Q: What does r²SCAN+rVV10 give for wurtzite AlN:Mg,Hf (12.5 cation% Mg, 12.5 cation% Hf, substituted only in every second basal plane) (relaxed lattice, Al36Mg6Hf6N48 simulation cell)?
A: The mean qB(Al) is 2.49 e, the mean qB(Mg) is 1.69 e, the mean qB(Hf) is 2.32 e and the mean qB(N) is -2.37 e.